Ca3BrCl5 in Amm2; PBEsol; Hill-averaged shear modulus GH: 15.94 GPa; isotropic Young's modulus in the Voigt–Reuss–Hill (VRH) scheme: 41.39 GPa; Poisson's ratio (Hill): 0.298; longitudinal sound speed in the polycrystalline material: 4.340 km/s; transverse wave speed cT in a polycrystalline solid: 2.327 km/s
CdZn3Se2STe in Cm; Stillinger-Weber (force field); Hill-averaged shear modulus GH: 32.73 GPa; isotropic Young's modulus in the Voigt–Reuss–Hill (VRH) scheme: 85.36 GPa; ω_max(Γ) of the simulation cell: 409.7 cm^-1; mixing enthalpy with respect to Cm CdZn3S3Te and Cm CdZn3Se3Te: 5.035 meV/atom; Poisson's ratio (Hill): 0.304; longitudinal sound speed in the polycrystalline material: 4.693 km/s